DFT results

With PBEsol+SOC, we obtain for Co2CuHf3 [P4/mmm, no. 123] a density of states within about 0.4 eV of the Fermi level of 0.925 states/eV per atom. Calculations on a two-dimensional crystal of P2S6V [R3, no. 146] (1 monolayer) with rVV10 yield a work function of 5.86 eV. Calculations on Ca2IrPtSn4 [Amm2, no. 38] with WC (remark: doubtful: it includes the strain energy of another functional's geometry) yield an energy of formation of -0.69 eV per atom. Calculations on Bi4Cu4Hf2O8SSe3 [Amm2, no. 38] with r²SCAN (remark: doubtful) yield a hole mass (harmonic mean over directions) of 0.745 m_e. Calculations on the (101) surface of Fe5Ir [P4/mmm, no. 123] (film 8.0 angstroms in thickness) with PBEsol+DMFT yield a largest lasting moment of a d shell in the paramagnet of 2.760 μB and a largest instantaneous moment of a d shell of 2.910 μB. Calculations on the (001) surface of SnTi2 [Cmcm, no. 63] (film 11.1 angstroms in thickness) with r²SCAN yield a computed band gap of 0.00 eV. Calculations on a Cl_{O} center in Bi2O2Te [I4/mmm, no. 139] (on 1 of 10 sublattice sites) with PBEsol yield a density of states within about 0.4 eV of the Fermi level of 0.144 states/eV per atom. With SCAN+rVV10, we obtain for LiTiIrSn [F-43m] a median energy of the optical transitions of 3.512 eV. With r²SCAN, we obtain for GaMgNbOs [F-43m, no. 216] a volume of 15.4 Å³ per atom. Calculations on a Se_{O} center (site 7 of 9) in delta-O3SiSr (on 1 of 18 sublattice sites) with r²SCAN yield a lattice constant a of 7.304 Å, a lattice constant b of 7.257 Å, a lattice constant c of 10.02 Å, a mean distance from the doped site to its nearest neighbour of 2.150 Å and a change in volume per atom of 8.565 %. Calculations on a Pt_{Mn}[0] center in MnPd2Pt [P4/mmm, no. 123] (supercell size: 32 atoms) with r²SCAN yield a density of states within about 0.4 eV of the Fermi level of 0.790 states/eV per atom, a spin polarisation near the Fermi level of -6.94 %, a net spin moment of the cell of 34.77 μB and a largest spin moment on one atom of 4.106 μB. With LDA, we obtain for the (001) surface of Co4FeNi8 [C2/m, no. 12] (film 10.1 angstroms in thickness) a density of states within about 0.2 eV of the Fermi level of 1.379 states/eV per atom, a spin polarisation near the Fermi level of -76.12 % and a largest spin moment on one atom of 2.482 μB.